{"compound": "Y2CoNi", "space_group": "Amm2", "method": "DFT-r2SCAN", "magnitude of e²qQ/h at the Ni site [MHz]": 9.73, "highest NQR transition frequency for Ni [MHz]": 5.48}
{"compound": "NaMn2AsO6", "space_group": "R3", "method": "r2SCAN+U", "magnitude of e²qQ/h at the As site [MHz]": 3.56, "highest NQR transition frequency for As [MHz]": 1.78}
{"compound": "Na4Sc3VTe8", "space_group": "R-3m", "method": "r2SCAN+rVV10", "magnitude of e²qQ/h at the V site [MHz]": 4.32, "highest NQR transition frequency for V [MHz]": 0.926}
{"compound": "Ca2RuAuN", "space_group": "P4/mmm", "method": "DFT-r2SCAN", "magnitude of e²qQ/h at the Ru site [MHz]": 277, "highest NQR transition frequency for Ru [MHz]": 83.0, "main component Vzz of the EFG tensor at N [×10²¹ V/m²]": -5.49, "electric field gradient asymmetry η at the nitrogen nucleus": 0.00, "magnitude of e²qQ/h at the N site [MHz]": 2.71, "highest NQR transition frequency for N [MHz]": 2.03}
{"compound": "Hf5CrSb2", "space_group": "I4/mcm", "method": "DFT-r2SCAN", "magnitude of e²qQ/h at the Sb site [MHz]": 188, "highest NQR transition frequency for Sb [MHz]": 51.4}
{"compound": "ScNi3Ga2", "space_group": "P6/mmm", "method": "DFT-r2SCAN", "magnitude of e²qQ/h at the Ni site [MHz]": 3.86, "highest NQR transition frequency for Ni [MHz]": 2.18, "main component Vzz of the EFG tensor at Ga [×10²¹ V/m²]": -9.16, "electric field gradient asymmetry η at the gallium nucleus": 0.00, "magnitude of e²qQ/h at the Ga site [MHz]": 37.9, "highest NQR transition frequency for Ga [MHz]": 18.9}
{"compound": "Mn2Cu2Al3", "space_group": "Cmmm", "method": "DFT-r2SCAN", "magnitude of e²qQ/h at the Cu site [MHz]": 13.0, "highest NQR transition frequency for Cu [MHz]": 6.52}
{"compound": "LiIn(IO3)4", "space_group": "P-1", "method": "r2SCAN+rVV10", "magnitude of e²qQ/h at the In site [MHz]": 98.2, "highest NQR transition frequency for In [MHz]": 15.3}
{"compound": "CeTiO3Br", "space_group": "C2/m", "method": "r2SCAN+U", "magnitude of e²qQ/h at the Br site [MHz]": 26.5, "highest NQR transition frequency for Br [MHz]": 15.1}
{"compound": "Sc4Co2Ru", "space_group": "R-3m", "method": "DFT-r2SCAN", "magnitude of e²qQ/h at the Ru site [MHz]": 26.9, "highest NQR transition frequency for Ru [MHz]": 8.08}
{"compound": "MgNi3Ge2", "space_group": "P6_3/mmc", "method": "DFT-r2SCAN", "magnitude of e²qQ/h at the Ge site [MHz]": 45.2, "highest NQR transition frequency for Ge [MHz]": 7.54}
{"compound": "GdRuO3 perovskite", "method": "DFT-r2SCAN", "magnitude of e²qQ/h at the Ru site [MHz]": 133, "highest NQR transition frequency for Ru [MHz]": 37.1}
{"compound": "Li2AlF5", "space_group": "Cmcm", "method": "DFT-r2SCAN", "magnitude of e²qQ/h at the Al site [MHz]": 5.40, "highest NQR transition frequency for Al [MHz]": 1.61}
{"compound": "LaIr2Zn2B", "space_group": "P4/mmm", "method": "DFT-r2SCAN", "magnitude of e²qQ/h at the Zn site [MHz]": 14.8, "highest NQR transition frequency for Zn [MHz]": 4.43, "main component Vzz of the EFG tensor at B [×10²¹ V/m²]": 1.91, "electric field gradient asymmetry η at the boron nucleus": 0.00, "magnitude of e²qQ/h at the B site [MHz]": 1.88, "highest NQR transition frequency for B [MHz]": 0.938}
{"compound": "CuInZrS3", "space_group": "Cmcm", "method": "DFT-r2SCAN", "magnitude of e²qQ/h at the In site [MHz]": 36.7, "highest NQR transition frequency for In [MHz]": 5.91, "main component Vzz of the EFG tensor at Zr [×10²¹ V/m²]": 2.89, "electric field gradient asymmetry η at the zirconium nucleus": 0.31, "magnitude of e²qQ/h at the Zr site [MHz]": 12.3, "highest NQR transition frequency for Zr [MHz]": 3.62}
{"compound": "TmCo2Ge2", "space_group": "I4/mmm", "method": "DFT-r2SCAN", "magnitude of e²qQ/h at the Ge site [MHz]": 30.0, "highest NQR transition frequency for Ge [MHz]": 5.01}
{"compound": "La2Rh3PdGe4", "space_group": "P-4m2", "method": "DFT-r2SCAN", "magnitude of e²qQ/h at the Pd site [MHz]": 88.9, "highest NQR transition frequency for Pd [MHz]": 26.7}
{"compound": "MgCu4P3", "space_group": "P4/mmm", "method": "DFT-r2SCAN", "magnitude of e²qQ/h at the Cu site [MHz]": 6.67, "highest NQR transition frequency for Cu [MHz]": 3.80}
{"compound": "LaGeBi", "space_group": "Cmcm", "method": "r2SCAN+rVV10", "magnitude of e²qQ/h at the Ge site [MHz]": 49.6, "highest NQR transition frequency for Ge [MHz]": 8.25, "main component Vzz of the EFG tensor at Bi [×10²¹ V/m²]": -84.2, "electric field gradient asymmetry η at the bismuth nucleus": 0.16, "magnitude of e²qQ/h at the Bi site [MHz]": 859, "highest NQR transition frequency for Bi [MHz]": 143}
{"compound": "C10H8Cl2CuN2", "space_group": "C2/c", "method": "r2SCAN+rVV10", "magnitude of e²qQ/h at the Cu site [MHz]": 50.1, "highest NQR transition frequency for Cu [MHz]": 25.1, "main component Vzz of the EFG tensor at Cl [×10²¹ V/m²]": 12.5, "electric field gradient asymmetry η at the chlorine nucleus": 0.37, "magnitude of e²qQ/h at the Cl site [MHz]": 24.7, "highest NQR transition frequency for Cl [MHz]": 12.6}
{"compound": "NiAuZn", "space_group": "P21/m", "method": "DFT-r2SCAN", "magnitude of e²qQ/h at the Zn site [MHz]": 6.25, "highest NQR transition frequency for Zn [MHz]": 1.80}
{"compound": "CaHfCu10", "space_group": "Pmmm", "method": "DFT-r2SCAN", "magnitude of e²qQ/h at the Hf site [MHz]": 1614, "highest NQR transition frequency for Hf [MHz]": 342}
{"compound": "AgCrHfS4", "space_group": "P2/m", "method": "DFT-r2SCAN", "magnitude of e²qQ/h at the Hf site [MHz]": 263, "highest NQR transition frequency for Hf [MHz]": 54.7}
{"compound": "Sc2HfSi2", "space_group": "P4/mbm", "method": "DFT-r2SCAN", "magnitude of e²qQ/h at the Hf site [MHz]": 1338, "highest NQR transition frequency for Hf [MHz]": 287, "main component Vzz of the EFG tensor at Si [×10²¹ V/m²]": 2.18, "electric field gradient asymmetry η at the silicon nucleus": 0.98}
{"compound": "V2RuIr", "space_group": "Cmcm", "method": "DFT-r2SCAN", "magnitude of e²qQ/h at the Ru site [MHz]": 21.6, "highest NQR transition frequency for Ru [MHz]": 5.81}
{"compound": "Ni5Zn2Sb", "space_group": "I4/mmm", "method": "DFT-r2SCAN", "magnitude of e²qQ/h at the Sb site [MHz]": 15.9, "highest NQR transition frequency for Sb [MHz]": 4.77}
{"compound": "Sr2Zn2GeSi", "space_group": "P-6m2", "method": "DFT-r2SCAN", "magnitude of e²qQ/h at the Ge site [MHz]": 6.28, "highest NQR transition frequency for Ge [MHz]": 1.05, "main component Vzz of the EFG tensor at Si [×10²¹ V/m²]": -0.67, "electric field gradient asymmetry η at the silicon nucleus": 0.00}
{"compound": "CuCrF5", "space_group": "C2/m", "method": "r2SCAN+U", "magnitude of e²qQ/h at the Cr site [MHz]": 3.95, "highest NQR transition frequency for Cr [MHz]": 2.00}
{"compound": "Ca2Pd3CuSi4", "space_group": "P-4m2", "method": "DFT-r2SCAN", "magnitude of e²qQ/h at the Cu site [MHz]": 4.19, "highest NQR transition frequency for Cu [MHz]": 2.10}
{"compound": "BaCuAs2", "space_group": "Fmm2", "method": "DFT-r2SCAN", "magnitude of e²qQ/h at the Cu site [MHz]": 4.61, "highest NQR transition frequency for Cu [MHz]": 2.55}
{"compound": "Sc2Pt4AlSi3", "space_group": "P-4m2", "method": "DFT-r2SCAN", "magnitude of e²qQ/h at the Al site [MHz]": 3.95, "highest NQR transition frequency for Al [MHz]": 1.19}
{"compound": "Ti2Ni2GaSb", "space_group": "I-42d", "method": "DFT-r2SCAN", "magnitude of e²qQ/h at the Ni site [MHz]": 11.2, "highest NQR transition frequency for Ni [MHz]": 6.39, "main component Vzz of the EFG tensor at Ga [×10²¹ V/m²]": -1.43, "electric field gradient asymmetry η at the gallium nucleus": 0.00, "magnitude of e²qQ/h at the Ga site [MHz]": 5.89, "highest NQR transition frequency for Ga [MHz]": 2.95}